First-principles data

Al₂O₃/GaN(0001), O atom (bonded to 4 Ga at 1.97 to 2.19 Å; 0.1 Å from the defect's centre; 1.5 Å into the GaN from the interface at the Ga face (0001) of GaN) at an N vacancy (charge +1; 1.5 Å into the GaN from the interface at the Ga face (0001) of GaN) in a stack by HSE06 (remark: one small model of the interface; the glass has partly ordered; includes a wider rearrangement of the stack; atoms move off their sites) → ground-state intrinsic atomic orbital charge q_IAO of O -0.70 e